interstitial H near the GeO2/Ge(001) interface (Δz = 7.7 Å into Ge from interface 2, 2 Ge bonded in the +1 state, 1 Ge in the -1 state) was studied in DFT-r2SCAN (remark: one site in one model; a metastable level in HSE06; its depth differs with its charge; the same calculation in HSE06 missed its lab check), where its Fermi energy relative to the Ge VBM at which charge states 0 and -1 are equally stable equals 0.11 eV.